Calculated properties

- SrSnTe2 (R-3m): PET-OMat-S (machine-learned potential) lowest optical phonon frequency at Γ (imaginary shown as negative) 54.21 cm^-1
- BaSrFe2S6 (Fm-3m): HSE06 hybrid DFT density of electronic states g(E) within roughly 0.2 eV on either side of the Fermi level 0.285 states/eV per atom, spin polarization near the Fermi level 0.29 %, maximum local spin moment 3.791 μB
- RuCs$_{2}$Br$_{5}$Cl (I4mm, tetragonal): r2SCAN meta-GGA (remark: doubtful: the cell and its end members may not have kept one structure) mixing energy relative to Cs$_{2}$RuBr$_{6}$ and Cs$_{2}$RuCl$_{6}$ in the Fm-3m structure -10.50 meV per atom
- NaScCdCl6 (P3): DFT (PBEsol) ΔE$_{f}$ -1.6 eV/atom
- Zn$_{2}$SiS$_{4}$ (Fd-3m, cubic): DD-PBE0 calculated band gap E$_{g}$ 1.7 eV
- In$_{2}$GeO (I-42d, tetragonal): DFT-LDA (remark: doubtful: it includes the strain energy of another functional's geometry) ΔE$_{f}$ -0.6 eV/atom
- YKS$_{2}$ (R-3m, rhombohedral), biaxially strained by +2% in the (11-20) plane, cell otherwise fixed: HSE06 hybrid DFT calculated smallest valence-to-conduction band gap at the same k-point 4.101 eV, strain energy per atom 6.736 meV per atom, average in-plane normal stress (+ tensile, − compressive) 1.989 GPa
- SrCs$_{2}$H$_{4}$ (I4/mmm, tetragonal): r2SCAN meta-GGA (remark: without LO-TO splitting) highest-frequency Γ mode without LO–TO splitting 1074 cm^-1
- ordered In$_{0.25}$Al$_{0.75}$P$_{0.5}$Sb$_{0.5}$ (Cm, monoclinic): GW (G0W0@r²SCAN) calculated smallest valence-to-conduction band gap at the same k-point 1.903 eV
- Sr$_{2}$CN$_{2}$ClBr (Cm, monoclinic): rSCAN (remark: doubtful) orientationally averaged effective hole mass (harmonic average) 1.915 m0
- R-phase FeBiO$_{3}$: HSE06 hybrid DFT (remark: without LO-TO splitting) highest-frequency Γ mode without LO–TO splitting 675 cm^-1 [expt.: highest zone-centre phonon = 598.84 cm⁻¹ (R3c, E mode, highest Raman-active mode)]
- ordered Cu$_{2}$Sn$_{0.5}$Si$_{0.5}$S$_{3}$ (Cm, monoclinic), (001) biaxial strain, ε = -2.4%: r2SCAN meta-GGA lowest optical phonon frequency at Γ (imaginary shown as negative) 64.93 cm^-1
- B20 AlPt (P2$_{1}$3, cubic), shear strain of +1.5% between the [110] and [001] directions: r2SCAN meta-GGA mean NN distance 2.599 Å, shortest Al nearest-neighbour distance 2.594 Å, first-shell Al bond distance (max.) 2.641 Å
- Hf$_{3}$Si$_{2}$ (P4/mbm, tetragonal), (001) biaxial strain, ε = +1%: HSE12s+SOC calculated band gap E$_{g}$ 0.0 eV
- PtRu$_{2}$Sc$_{3}$ (Cmmm, orthorhombic), using the Sc$_{3}$Ru$_{2}$Ni cell parameters: DFT (PBEsol) density of electronic states g(E) within roughly 0.2 eV on either side of the Fermi level 0.404 states/eV per atom, Drude plasma energy ħω_p averaged over directions 5.565 eV, direction-averaged resistivity scaling figure of merit (ρ$_{0λ}$) 11.48 10⁻¹⁶ Ω m²
- In$_{3}$P$_{2}$Sb (Cm, monoclinic): r2SCAN meta-GGA ΔE$_{f}$ -0.3 eV/atom